Calculated properties

compound  symmetry  functional  remark  energy of mixing from CsK3Cl4 and CsLi3Cl4 in the Cmmm structure [meV/atom]
CsK$_2$LiCl$_4$ (cesium potassium lithium chloride)  #65  DFT-PBEsol  doubtful: the cell and its end members may not have kept one structure  -3.762